Simulation summary

compound & space group & method & remark & result \\
\hline
orthorhombic Cr4FeCoAl6 & Amm2, No. 38 & PET-OMat-S (machine-learned potential) & not the ground state & formation energy -0.16 eV per atom \\
orthorhombic FeTe5 & Cmmm, No. 65 & r2SCAN meta-GGA & doubtful & volume 31.2 Å³ per atom \\
trigonal Hf2TaS2Se4 & P3m1, No. 156 & rev-vdW-DF2 & - & volume 22.8 Å³ per atom \\
tetragonal TaMn2P2 & I4/mmm, No. 139 & HSE06 hybrid DFT & - & density of states within about 0.2 eV of the Fermi level 0.482 states/eV per atom \\